Simulation summary

compound  symmetry  case  method  remark  result
Hf$_{3}$N$_{2}$  #12  -  r2SCAN  -  rigidity modulus 104 GPa; tensile modulus 268 GPa
Ca5Al2Bi6  Pbam  -  r2SCAN+rVV10  -  Wulff shape elongation 1.13; ECS flatness 1.336; area fraction of the dominant facet family in the Wulff shape 36 %; Wulff-averaged surface energy 0.63 J/m2; E$_{f}$ of a 5 nm nanoparticle -0.602 eV/atom; Wulff crystal sphericity 0.92
YIn(AsO4)2  I-4m2  -  r2SCAN  -  theoretical density 5.28 g/cc; signed distance to the hull of all other phases (positive above) 27 meV per atom; energy of cohesion 5.00 eV/atom
Hf$_{3}$Ru$_{3}$SnAs$_{2}$  #189  (10$\bar{1}$1) surface  r2SCAN  -  work function φ 4.12 eV
Ti$_{5}$O$_{2}$  #15  -  the RPA on formation and cohesion (on r2SCAN's orbitals)  -  atomisation energy per atom within the random phase approximation (RPA) 5.63 eV/atom
Ba$_{3}$La$_{4}$O$_{9}$  #9  (11$\bar{1}$) surface  r2SCAN  -  E$_{surf}$ 0.79 J/m2
Ca$_{2}$InPN$_{4}$  #82  -  r2SCAN  -  magnetic moment per atom 0.00 μB/atom
Nb$_{7}$Ga$_{24}$Sb  #123  -  r2SCAN  -  magnetic moment per atom 0.00 μB/atom
Ba$_{2}$Ca$_{2}$Al$_{15}$  #166  (0001) surface, another termination  r2SCAN  -  E$_{surf}$ 0.55 J/m2
MgSnAsP  #24  Zn$_{i}$  the study of a defect in HSE06 (with r2SCAN+rVV10's lattice and size correction)  -  donor ionisation energy E$_{C}$ − E$_{D}$ calculated with HSE06 0.14 eV; HSE06 trap depth of the deepest defect level, relative to the nearest band edge 0.62 eV
Bi$_{2}$O$_{2}$Se  #139  (101) surface  r2SCAN+rVV10  -  E$_{surf}$ 0.66 J/m2
Ba$_{24}$Bi$_{15}$VO$_{64}$  #160  -  HSE06  -  computed band gap in the presence of spin-orbit coupling 3.02 eV
Pu$_{2}$Pd$_{2}$In  #127  -  r2SCAN  -  average volume per atom 22.9 Å3/atom
Sr$_{7}$CdAl$_{12}$O$_{24}$Se$_{2}$  #160  (21$\bar{3}$1) surface  r2SCAN  -  E$_{surf}$ 1.34 J/m2
CuCd2InSe4  I-42m  -  r2SCAN+rVV10  -  bulk modulus B 59 GPa
Fe$_{13}$Ge$_{2}$  #12  -  r2SCAN  -  rigidity modulus 78 GPa; tensile modulus 201 GPa
SrZn$_{4}$Ge$_{3}$  #123  (113) surface  r2SCAN  -  work function φ 3.97 eV
ZrSe$_{2}$  #227  (100) surface  r2SCAN  on (100), nearest to Se and Zr  kinetic barrier to dissociation of surface-bound H$_{2}$ with the r2SCAN meta-GGA 1.10 eV; kinetic barrier to dissociative adsorption of H$_{2}$ gas with the r2SCAN meta-GGA 0.922 eV; H$_{2}$ dissociated-state energy with the fragments next to each other (r2SCAN meta-GGA) 0.87 eV; r2SCAN saddle-point energy for H$_{2}$ dissociation 0.92 eV
Nb$_{2}$F$_{5}$  #229  -  r2SCAN+rVV10  -  m$_{h}$* along the lightest direction 25.88 mₑ; maximum eigenvalue of the hole effective-mass tensor 25.88 mₑ; energy separation between the VBM and the opposite-spin valence band edge 1.06 eV; energy separation to the next band at the valence band maximum 1.13 eV
Ca4Al6O12Se  I-43m  -  r2SCAN  -  magnetic moment per atom 0.00 μB/atom
Ba$_{3}$Y$_{2}$O$_{6}$  #139  (103) surface  r2SCAN  -  E$_{surf}$ 0.79 J/m2
CdGa$_{4}$Bi$_{4}$S  #160  -  r2SCAN+rVV10  -  theoretical density 6.92 g/cc; signed distance to the hull of all other phases (positive above) 23 meV per atom; energy of cohesion 2.81 eV/atom; DOS at the Fermi level 0.02 per eV per atom
CsZn4P3  P4/mmm  -  DD-r2SCANH with spin-orbit coupling  -  computed band-gap energy 0.99 eV
Ca$_{3}$Zn$_{2}$Ge$_{3}$  #63  (131) surface  r2SCAN  -  work function φ 3.57 eV
Ba$_{5}$In$_{4}$Te$_{4}$S$_{7}$  #44  -  r2SCAN+rVV10  -  magnetic moment per atom 0.00 μB/atom
C-type Dy$_{2}$O$_{3}$  -  Cl$_{O}$  the study of a defect in HSE06 (with r2SCAN's lattice and size correction)  4f levels left out  donor ionisation energy E$_{C}$ − E$_{D}$ calculated with HSE06 0.69 eV; HSE06 defect acceptor level above the VBM 5.46 eV; HSE06 trap depth of the deepest defect level, relative to the nearest band edge 0.69 eV
BaSrInSbO6  F-43m  -  r2SCAN  -  bulk modulus B 153 GPa
Zr$_{3}$O$_{3}$N$_{2}$  #63  -  r2SCAN+rVV10  -  theoretical density 5.09 g/cc; signed distance to the hull of all other phases (positive above) 30 meV per atom; energy of cohesion 7.45 eV/atom
Y$_{2}$CuS  #63  (101) surface  r2SCAN  -  E$_{surf}$ 0.98 J/m2
GdNi$_{7}$O$_{12}$  #204  -  r2SCAN+U  the magnetic order is undecided  magnetic moment per atom 0.70 μB/atom
Ag2SiSe3  Cmc21  -  r2SCAN  -  magnetic moment per atom 0.00 μB/atom
Tm2MoAl3  R-3m  -  r2SCAN  -  formation energy per atom -0.45 eV/atom